Rb₂Sn(IO₃)₆ (R-3, #148) was studied in r2SCAN+SOC, where its bandgap (r2SCAN, SOC included) equals 3.66 eV.